Simulation summary

Formula; Symmetry; Case; Theory; Interatomic distance d_N–Mo from the defect N, averaged over 3 adjacent Mo atoms [Å]; Total spin magnetic moment [Bohr magnetons]
molybdenite (MoS2); P63/mmc; nitrogen–selenium complex (N(S)–Se(S)), 2H polytype, experimental lattice, charge 0, C1 symmetry; DFT (r2SCAN); 2.004; 1